First-principles data

formula	system	theory	remark	segregation energy from its most stable site in bulk Ru (negative if bound) (mean per solute atom) [eV]
F at an asymmetric GB (misorientation angle 70°, planes (10 -6 -4 1)/(8 -6 -2 -9)) in Ru (hcp)	putative ground state, 3.97 solutes/nm²	PBEsol	not checked against measurements; the solute changed the boundary's structure; a lower structure may exist	-3.55